Computed values

According to r2SCAN, Zr3Tc2Al (No. 123) has a plasma energy of 4.24 eV, a root-mean-square Fermi velocity of 5.30 ×10⁵ m/s, a product of electrical resistivity ρ and carrier mean free path λ of 15.5 ×10⁻¹⁶ Ω m², a lowest free-carrier plasma energy of 3.08 eV, a maximum plasma frequency of 4.71 eV and a product of resistivity and electron mean free path along the most favourable axis of 12.7 ×10⁻¹⁶ Ω m².

At the r2SCAN+rVV10 level, ordered Ta0.5Nb0.5S2 (No. 187) shows a plasma energy of 1.98 eV, a root-mean-square Fermi velocity of 2.65 ×10⁵ m/s, a product of electrical resistivity ρ and carrier mean free path λ of 37.6 ×10⁻¹⁶ Ω m², a lowest free-carrier plasma energy of 1.09 eV, a maximum plasma frequency of 2.29 eV and a product of resistivity and electron mean free path along the most favourable axis of 29.5 ×10⁻¹⁶ Ω m².